transition-state theory on r2SCAN-D4//PBE0-D3(BJ) gives the gas-phase reaction AlH2(OSiMe3) → AlH + SiMe3(OH) (remark: not checked against measurements) a log10 of the high-pressure-limit rate constant in s⁻¹ at 200 °C of -20.1, a log10 of the high-pressure-limit rate constant in s⁻¹ at 300 °C of -14.3 and a log10 of the high-pressure-limit rate constant in s⁻¹ at 400 °C of -10.2.
transition-state theory on ωB97M-V//PBE0-D3(BJ) gives the gas-phase reaction ZrCp(OiPr)3 → ZrCp(OH)(OiPr)2 + propene (remark: not checked against measurements) a log10 of the high-pressure-limit rate constant in s⁻¹ at 200 °C of -16.5, a log10 of the high-pressure-limit rate constant in s⁻¹ at 300 °C of -11.3 and a log10 of the high-pressure-limit rate constant in s⁻¹ at 400 °C of -7.6.
transition-state theory on CCSD(T)//PBE0-D3(BJ) gives the gas-phase reaction Hf(nPr)4 → HfH(nPr)3 + propene (remark: not checked against measurements; the saddle lies below the separated products) a log10 of the high-pressure-limit rate constant in s⁻¹ at 200 °C of 0.1, a log10 of the high-pressure-limit rate constant in s⁻¹ at 300 °C of 2.3 and a log10 of the high-pressure-limit rate constant in s⁻¹ at 400 °C of 3.9.
transition-state theory on ωB97M(2)//PBE0-D3(BJ) gives the gas-phase reaction AlCl2(OEt) → AlHCl2 + MeCHO (remark: not checked against measurements; the saddle lies below the separated products) a log10 of the high-pressure-limit rate constant in s⁻¹ at 200 °C of -3.6, a log10 of the high-pressure-limit rate constant in s⁻¹ at 300 °C of -0.6 and a log10 of the high-pressure-limit rate constant in s⁻¹ at 400 °C of 1.4.